Simulation summary

InSc₂CSn in P4/mmm by PET-OMAD-S (machine-learned potential) (remark: without LO-TO splitting) → ω_max(Γ) 527 cm⁻¹
Cs₄Na₂SbP in P6̄m2 by PET-MAD-S 1.6 (machine-learned potential) (remark: without LO-TO splitting) → ω_max(Γ) 152 cm⁻¹
Be₄FeSi in F4̄3m by DFT (PBEsol) (remark: without LO-TO splitting) → ω_max(Γ) 953 cm⁻¹
Sc₂In₃YN₆ in P3m1 by SevenNet-l3i5 (machine-learned potential) (remark: without LO-TO splitting) → ω_max(Γ) 604 cm⁻¹
AlCo2Cu5 in C2/m by PET-OMat-S (machine-learned potential) (remark: without LO-TO splitting) → ω_max(Γ) 318 cm⁻¹
Pb₄HgSeTe₄ in I4/mmm by DFT (PBEsol) (remark: without LO-TO splitting) → ω_max(Γ) 166 cm⁻¹
ScCuSSe in C2/m by PET-OMAD-S (machine-learned potential) (remark: without LO-TO splitting) → ω_max(Γ) 312 cm⁻¹
Ti₂GaC in R3m by PET-OMAD-S (machine-learned potential) (remark: without LO-TO splitting) → ω_max(Γ) 654 cm⁻¹
TaCuAl in Imma by DFT (PBEsol) (remark: without LO-TO splitting) → ω_max(Γ) 515 cm⁻¹
Zr₂CoPdSi₂ in C2/m by PET-OMat-S (machine-learned potential) (remark: without LO-TO splitting) → ω_max(Γ) 371 cm⁻¹
Ir2Rh4Al3Ge3 in Pmmm by PET-OMat-S (machine-learned potential) (remark: without LO-TO splitting) → ω_max(Γ) 323 cm⁻¹
TiRuRhTl in F4̄3m by DFT (PBEsol) (remark: without LO-TO splitting) → ω_max(Γ) 194 cm⁻¹
NbFe₃Te₄ in P4̄3m by PET-OMat-S (machine-learned potential) (remark: without LO-TO splitting) → ω_max(Γ) 225 cm⁻¹
Cr₃Ir₄ in I4/mmm by PET-OMat-S (machine-learned potential) (remark: without LO-TO splitting) → ω_max(Γ) 292 cm⁻¹
LaMn₂ in Fd3̄m by DFT (PBEsol) (remark: not the ground state; without LO-TO splitting) → ω_max(Γ) 191 cm⁻¹
Fe3CuPtNi7 in Pmmm by SevenNet-0 (machine-learned potential) (remark: without LO-TO splitting) → ω_max(Γ) 276 cm⁻¹
TaPt in Pm3̄m by GAM (remark: without LO-TO splitting) → ω_max(Γ) 103 cm⁻¹
Li₄CdN₂ in C2/m by DFT-LDA (remark: without LO-TO splitting) → ω_max(Γ) 648 cm⁻¹
Cu2CoSn in F-43m by SevenNet-0 (machine-learned potential) (remark: without LO-TO splitting) → ω_max(Γ) 185 cm⁻¹
Ca6CTeCl6 in P4/mmm by PET-OMat-S (machine-learned potential) (remark: without LO-TO splitting) → ω_max(Γ) 557 cm⁻¹
Ta2CrGe3C6 in P3m1 by DFT (PBEsol) (remark: without LO-TO splitting) → ω_max(Γ) 688 cm⁻¹
ordered MoS₀.₅Se₁.₅ in P3m1, +1.5% equibiaxial strain in (0001) by r2SCAN+D3(BJ) (remark: without LO-TO splitting) → ω_max(Γ) 432 cm⁻¹
Ag2ZnGeTe4 in I-42m by PET-OMAD-S (machine-learned potential) (remark: without LO-TO splitting) → ω_max(Γ) 213 cm⁻¹
CoPtNi4 in C2/m by EAM (force field) (remark: without LO-TO splitting) → ω_max(Γ) 301 cm⁻¹